We ran LAK on r2SCAN geometries on a Ga atom (neighbours O at 1.82, 1.87, 1.91 and 1.96 Å; nearest metal Zn at 2.85 Å; 2.78 Å from the defect) at an O vacancy (charge +2; the missing O was bonded to 1 In and 2 Ga; nearest metals Ga at 2.6 Å, In at 2.7 Å, Ga at 2.8 Å, Zn at 3.3 Å and Ga at 3.3 Å) in amorphous InGaZnO_x (In/Ga/Zn molar ratio 2/1/2) (remark: such values missed their lab check; a learned potential made the glass) and found that its gallium-71 quadrupolar coupling C_Q is 35.0 MHz and its η_Q is 0.60.
We ran HSE06 ΔSCF on r2SCAN+rVV10 geometries on an O atom (in ClMoO2; bonded to Mo) of reacted MoO2Cl2 (split into ClMoO2 (on Ga and O) and Cl (on Zn)) on pristine am-InGaZnO4 surface (θ = 0.86 nm⁻²) (remark: its lab check passed, but had no case like this; one small patch, and a learned potential made the glass; other products may be lower; less sure, as electrons probably drifted into a level that the hole pulls down) and found that its E_B(O 1s) (adsorbate-free surface E_vac = 0, calibrated to one experimental line) is 537.99 eV and its ΔBE(O 1s) vs. the substrate peak is 1.95 eV.
We ran rev-vdW-DF2 on Al(C2H5)Br2/Al3Sc(111) with mixed Al/Sc termination (remark: some starts fell apart, so it may be short-lived) and found that its minimum Al-Al bond length between adsorbate and surface is 2.62 Å, its closest Al(ads)–Sc(surf) contact is 3.19 Å, its closest Br(ads)–Sc(surf) contact is 2.81 Å, its max. Al-Br bond length (adsorbate) is 2.59 Å, its Al–C bond length in the adsorbate is 1.98 Å and its length of the C–C bond in the adsorbed state is 1.53 Å.
We ran r2SCAN+rVV10 on TeEt2 adsorbed on α-cristobalite SiO2(101) with 4.9 single silanols per nm² (coverage 0.61 per nm², intact) and found that its adsorbate net charge from Bader analysis is 0.09 e and its vacuum energy level shift on adsorption is -0.09 eV.
When the gas-phase dissociation AuMe(C2H4) → Au(C2H4) + CH3 is calculated with CCSD(T)//ωB97X-D3(BJ) (remark: not checked against measurements), the bond cleavage energy at 0 K is 3.30 eV.
We ran PBEsol on the (100) 180° DW in polar Pca21-phase ZrO2 (with the tetragonal pattern reversed and the polar layers in register, at +2% biaxial strain across the polar axis) (remark: not checked against measurements) and found that its domain wall energy per unit area is 312.7 mJ/m², its collective domain-wall motion barrier (one step, O crossing the cation plane) is 13.9 mJ/m² and its ΔP across the wall, with O crossing the cation plane is 139.0 μC/cm².
We ran HSE06 on r2SCAN+rVV10 geometries on an antiparallel bilayer of GaSe in AbbA CbbC stacking (site order: bottom to top, uppercase = anion) (remark: not checked against measurements) and found that its VBM relative to the vacuum level above (at 0.14 of the way from Γ to K) is -5.972 eV, its VBM weight on layer 1 from the bottom is 50 %, its VBM weight on layer 2 from the bottom is 50 %, its Γ-valley conduction band edge E_c relative to the vacuum level on the upper side is -3.520 eV, its CBM weight on layer 1 from the bottom is 50 % and its CBM weight on layer 2 from the bottom is 50 %.
We ran r2SCAN-D4//ωB97X-D3(BJ) on gaseous CH2ClCH2Cl (name: 1,2-dichloroethane) and found that its AIE is 10.28 eV.